DFT results

Sc3Te2Se [C2/m]; r2SCAN+rVV10; cell volume per atom: 23.5 Å³ per atom
MnBeNaF5 [C2/c]; r2SCAN+U; cell volume per atom: 12.2 Å³ per atom
ReTiB [P-62m]; r2SCAN meta-GGA; cell volume per atom: 12.0 Å³ per atom
Rh3HfB [Pm-3m]; r2SCAN meta-GGA; cell volume per atom: 13.8 Å³ per atom
Co7SrB16O32 [C2]; r2SCAN+U; cell volume per atom: 8.2 Å³ per atom
GdHO [F-43m]; r2SCAN meta-GGA; cell volume per atom: 12.9 Å³ per atom
SrCa2As2 [P-3m1]; r2SCAN meta-GGA; cell volume per atom: 30.6 Å³ per atom
Cs2Li2As [R-3m]; r2SCAN+rVV10; cell volume per atom: 39.1 Å³ per atom
Mo11IrHf6O48 [Cm]; r2SCAN+rVV10; cell volume per atom: 15.0 Å³ per atom
Pt5RaSi12 [C2/m]; r2SCAN meta-GGA; cell volume per atom: 17.1 Å³ per atom
Ti8C4N3 [C2/m]; r2SCAN meta-GGA; cell volume per atom: 10.4 Å³ per atom
Nd2BaS4 [I-42d]; r2SCAN+rVV10; cell volume per atom: 24.4 Å³ per atom
InOBr [Pmmn]; r2SCAN+rVV10; cell volume per atom: 21.2 Å³ per atom
Ir2Y3Si3 [Cmcm]; r2SCAN meta-GGA; cell volume per atom: 19.0 Å³ per atom
Al3CuDy [I4mm]; revTPSS; cell volume per atom: 17.8 Å³ per atom
GaInMgTe4 [I-4]; r2SCAN+rVV10; cell volume per atom: 33.3 Å³ per atom